gas-phase dissociative electron attachment e⁻ + Se(OH)(OEt) → Se(OEt)⁻ + OH; PBE0-D3(BJ)//ωB97X-D3(BJ) (remark: not checked against measurements); thermochemical onset at 0 K: 1.03 eV
(2×1) Si(100) with H on every dimer atom, one each, etch step (*Ge)2(*SiH)SiH + HCl(g) → (*Ge)(*SiH)SiHCl + *GeH (HCl breaking the Si-Ge back bond; Ge in place of two of the site's Si neighbours), 1.18 nm² surface cell; r2SCAN+rVV10; bond length of the newly formed Si–Cl bond in the product state: 2.08 Å; bond length of the newly formed Ge–H bond in the product state: 1.53 Å